Within DFT-r2SCAN, MnSnNBi (P3m1, trigonal) (remark: not the ground state) is found to have a magnetization M of 1.1 μB/atom.